When TaWV$_2$S$_8$ (Pmm2, #25) is calculated with r²SCAN, the density of states within about 0.4 eV of the Fermi level is 0.276 states/eV per atom, the spin polarisation near the Fermi level is -26.99 % and the largest spin moment on one atom is 1.245 μB. We ran r²SCAN on Ag$_{10}$PtAu (Fmmm, #69) ((100) plane strained biaxially by +1.5%) and found that its density of states within about 0.4 eV of the Fermi level is 0.269 states/eV per atom, its energy relative to the unstrained cell is 4.000 meV/atom and its mean in-plane stress, positive in tension is 2.528 GPa. When BaHfAu$_2$Ga$_2$ (Amm2, #38) is calculated with r²SCAN, the density of states within about 0.4 eV of the Fermi level is 0.391 states/eV per atom. When Rh$_3$Al (P4/mbm, #127) is calculated with vdW-DF3-opt2, the density of states within about 0.4 eV of the Fermi level is 0.877 states/eV per atom. When Hf$_4$Nb$_4$Ni$_3$Pd (I4mm, #107) is calculated with HSE06, the density of states within about 0.4 eV of the Fermi level is 0.609 states/eV per atom. We ran r2SCAN+SOC on RhAu2Zn3 (P4/mmm) and found that its density of states within about 0.4 eV of the Fermi level is 0.255 states/eV per atom. When ordered Ta$_{3.5}$Nb$_{0.5}$Pt (Amm2, #38) is calculated with GGA-PBEsol, the density of states within about 0.4 eV of the Fermi level is 1.000 states/eV per atom, the shear modulus (Hill average) is 55.99 GPa, the Young's modulus (Hill average) is 154.9 GPa, the highest zone-centre vibration of the computed cell is 203.5 cm⁻¹, the energy of mixing from Nb4Pt and Ta4Pt in the Fmmm structure is 0.897 meV/atom and the Poisson's ratio (Hill average) is 0.383. We ran SOGGA on Y$_6$Ge$_3$Se$_2$S (C2/m, #12) and found that its density of states within about 0.4 eV of the Fermi level is 0.298 states/eV per atom and its energy of mixing from Y2GeSe and Y2GeS in the R-3m structure is 4.092 meV/atom. When Hf2Ti2BiSb (I4mm) is calculated with GGA-PBEsol, the density of states within about 0.4 eV of the Fermi level is 0.704 states/eV per atom. We ran GGA-PBEsol on LaNiON (Pmmm, #47) and found that its density of states within about 0.4 eV of the Fermi level is 0.592 states/eV per atom, its highest zone-centre vibration of the computed cell is 689.5 cm⁻¹ and its energy of mixing from LaNiO2 and LaNiN2 in the P4/mmm structure is -39.77 meV/atom. When Si11C (P3m1) is calculated with HSEsol, the density of states within about 0.4 eV of the Fermi level is 0.033 states/eV per atom. We ran WC on Nb4PdIn (P2/m) and found that its density of states within about 0.4 eV of the Fermi level is 0.715 states/eV per atom.